According to N12, La substituting for Sc (site 2 of 5) in Mg3Sc12Zr (P4/mmm) (1 in 24) has a DOS within ~0.4 eV of EF of 1.668 states/eV per atom.

According to r2SCAN+D3(BJ), a bismuth-for-tellurium substitution in PtSeTe (P-3m1) (12.5% Bi doping) has a DOS within ~0.4 eV of EF of 0.271 states/eV per atom.

According to r2SCAN+SOC, a neutral vacancy on the iridium sublattice (next to 12 Ir) in Ir7Pt (Fm-3m) (32 atoms per supercell) has a DOS within ~0.4 eV of EF of 1.052 states/eV per atom.

At the r2SCAN+SOC level, a neutral Se vacancy (site 2 of 2) in YScSe2 (R3m) (28-atom cell) shows a DOS within ~0.4 eV of EF of 0.467 states/eV per atom.

According to DFT (PBEsol), Mg5Pd (P4/mmm) has a DOS within ~0.4 eV of EF of 0.374 states/eV per atom.

At the HSEsol level, a germanium-for-carbon substitution (next to 3 Hf and 3 V) in Hf2VC3 (P-3m1) (1 of 12 replaced) shows a DOS within ~0.4 eV of EF of 0.236 states/eV per atom.

According to DFT (PBEsol), a neutral vacancy on the silicon sublattice (next to 5 Nb, 3 Si and 2 Ta) in Ta2Nb4Si5 (C2/c) (44 atoms per supercell) has a DOS within ~0.4 eV of EF of 0.501 states/eV per atom.

At the HSE06 hybrid DFT level, Zr5FeSb3 (P63/mcm) shows a DOS within ~0.4 eV of EF of 0.505 states/eV per atom, a spin polarisation near the Fermi level of 5.58 % and a maximum atom-resolved spin moment of 2.850 μ_B.

According to r2SCAN meta-GGA, Li substituting for Ge in D019 Fe3Ge (P63/mmc) (1 in 6) has a DOS within ~0.4 eV of EF of 0.568 states/eV per atom, a spin polarisation near the Fermi level of -31.53 %, a total spin magnetic moment of the cell of 46.02 μ_B and a maximum atom-resolved spin moment of 2.719 μ_B.

At the optB88-vdW level, Sb substituting for Mo (next to 3 S and 3 Se) in NbMo3S4Se4 (P-6m2) (16.7% Sb) shows a DOS within ~0.4 eV of EF of 0.271 states/eV per atom.

At the r2SCAN meta-GGA level, a neutral gallium-on-lanthanum antisite defect (6-fold site) in La5Ga2Sn (I4/mcm) (32 atoms per supercell) shows a DOS within ~0.4 eV of EF of 0.837 states/eV per atom.

At the r2SCAN meta-GGA level, an antimony-for-palladium substitution (site 2 of 2) in TiAl3-type Pd3In (I4/mmm) (16.7% Sb doping) shows a DOS within ~0.4 eV of EF of 0.370 states/eV per atom.

At the r2SCAN meta-GGA level, As substituting for V in VCo3 (Pm-3m) (1 in 8) shows a DOS within ~0.4 eV of EF of 0.813 states/eV per atom.

According to r2SCAN meta-GGA, a silicon-for-gallium substitution in V2GaC MAX phase (1 of 8 replaced) has a DOS within ~0.4 eV of EF of 0.560 states/eV per atom.

At the BLYP level, In10Sn4Bi (I4/m) (remark: doubtful: it relaxed to a cell whose proportions differ from the given one's by over 8%) shows a DOS within ~0.4 eV of EF of 0.480 states/eV per atom.

According to optPBE-vdW, a germanium-for-silicon substitution (site 2 of 3) in beta′-Mg9Si5 (1 of 10 replaced) has a DOS within ~0.4 eV of EF of 0.108 states/eV per atom.

According to r2SCAN-L, Ta substituting for Sc in ScPt2Si2 (P4/nmm) (1 in 8) has a DOS within ~0.4 eV of EF of 0.394 states/eV per atom.

According to HSE12s, Pt3B (P2221) has a DOS within ~0.4 eV of EF of 0.348 states/eV per atom.

At the DFT (PBEsol) level, a tantalum-for-niobium substitution in Sr3Nb2O7 (I4/mmm) (1 of 4 replaced) shows a DOS within ~0.4 eV of EF of 0.229 states/eV per atom.

At the r2SCAN+SOC level, Cu3AsSe4 (I-42m) shows a DOS within ~0.4 eV of EF of 0.337 states/eV per atom.

At the BLYP level, Ta4Mo2ZnGa3 (Amm2) shows a DOS within ~0.4 eV of EF of 0.349 states/eV per atom.

According to rev-vdW-DF2, a bismuth-for-tin substitution in HfTaSnSe6 (P3m1) (1 of 4 replaced) has a DOS within ~0.4 eV of EF of 0.347 states/eV per atom.

At the HSEsol level, Nb8V2Mo (C2/m) shows a DOS within ~0.4 eV of EF of 1.034 states/eV per atom.

According to MS0, Pd2Si (P31m) has a DOS within ~0.4 eV of EF of 0.213 states/eV per atom.